Calculated properties

Within PET-MAD, by classical dynamics, Th11Os14Ta4B2O20 in P4/mmm (temperature: 1200) is found to have a mean αL (300–1200 K) from uMLIP molecular dynamics of 10.2 ×10⁻⁶ K⁻¹.